aqueous W–O cleavage intermediate of WO2(OH)-OWO2OH (cluster model for WO3) with HF as the attacking reagent, 3 further explicit waters, etchant at 1 mol/L, a path on which the metal first binds the new group; at this point: with the bond whole and a new group other than water on the metal
functional: ωB97M-V/SMD//B3LYP-D4
W-O WBO (bond to leaving group): 0.65
IAO charge on the central W atom: 2.10 e
intrinsic atomic orbital (IAO) charge of the departing oxygen: -0.81 e
W-F Wiberg bond order (new bond): 0.60

first intermediate in the aqueous cleavage of the W-O bond of WO2(OH)-OWO2OH (a cluster model of WO3) by H2O2 (keeping its O-O bond), 3 further explicit waters, etchant at 1 mol/L, a path on which the metal first binds the new group; at this point: with the bond whole and a new group other than water on the metal
functional: ωB97M-V/SMD//B3LYP-D4
W-O WBO (bond to leaving group): 0.61
IAO charge on the central W atom: 2.05 e
intrinsic atomic orbital (IAO) charge of the departing oxygen: -0.80 e

second transition state in the aqueous cleavage of the W-O bond of WO2(OH)-OWO2OH (a cluster model of WO3) by two HF, 3 further explicit waters, etchant at 1 mol/L, its parts already together, a path on which the metal first binds the new group; at this point: 3 H transfers
functional: ωB97M-V/SMD//B3LYP-D4
W-O WBO (bond to leaving group): 0.28
IAO charge on the central W atom: 2.10 e
intrinsic atomic orbital (IAO) charge of the departing oxygen: -0.84 e

second intermediate in the aqueous cleavage of the W-O bond of WO2(OH)-OWO2OH (a cluster model of WO3) by HF with H3O⁺, 3 further explicit waters, etchant at 1 mol/L, its parts already together, a path on which the metal first binds the new group; at this point: with the bond whole and a new group other than water on the metal
functional: ωB97M-V/SMD//B3LYP-D4
W-O WBO (bond to leaving group): 0.55
IAO charge on the central W atom: 2.13 e
intrinsic atomic orbital (IAO) charge of the departing oxygen: -0.79 e
W-F Wiberg bond order (new bond): 0.65

third transition state in the aqueous cleavage of the W-O bond of WO2(OH)-OWO2OH (a cluster model of WO3) by HF with H3O⁺, 3 further explicit waters, etchant at 1 mol/L, its parts already together, a path on which the metal first binds the new group; at this point: W-O breaks
functional: ωB97M-V/SMD//B3LYP-D4
W-O WBO (bond to leaving group): 0.03
IAO charge on the central W atom: 2.16 e
intrinsic atomic orbital (IAO) charge of the departing oxygen: -0.77 e

second intermediate in the aqueous cleavage of the W-O bond of WO2(OH)-OWO2OH (a cluster model of WO3) by F⁻, 3 further explicit waters, etchant at 1 mol/L, a path on which the metal first binds the new group; at this point: with the bond whole and a new group other than water on the metal
functional: ωB97M-V/SMD//B3LYP-D4
W-O WBO (bond to leaving group): 0.20
IAO charge on the central W atom: 2.09 e
intrinsic atomic orbital (IAO) charge of the departing oxygen: -0.83 e
W-F Wiberg bond order (new bond): 0.56